Computed values

crystal  case  theory  remark  oxygen-17 quadrupolar coupling C_Q [MHz]  quadrupole asymmetry parameter η
glassy InGaZnO4  O atom (bonded to 2 In and 2 Zn; 2.78 Å from the defect) at an O vacancy holding one H (charge -1; as H on metal; the missing O was bonded to 1 In and 2 Ga; nearest metals Ga at 1.5 Å, Zn at 1.6 Å, Zn at 2.3 Å, Ga at 2.5 Å and Ga at 3.0 Å)  r2SCAN  such values missed their lab check; a learned potential made the glass; metals trap two of the electrons, and in HSE06 such forms are almost never as stable as charge +1  2.26  0.59